DFT results

Q: What does CCSD(T)//ωB97X-D3(BJ) give for the gas-phase DEA channel Os(OH)<sub>2</sub> + e⁻ → Os(OH) + OH⁻ (remark: not checked against measurements; a ground state's spin is unsure)?
A: The thermodynamic energy threshold E<sub>thr</sub> at 0 K is 2.51 eV.

Task: estimate the r2SCAN result for Li2PdIn (F-43m) (remark: not checked against measurements).
Answer: open-sheet share of the Fermi surface area 79 % and S<sub>h</sub>,closed/S<sub>FS</sub> (area ratio, closed hole pockets to total Fermi surface) 21 %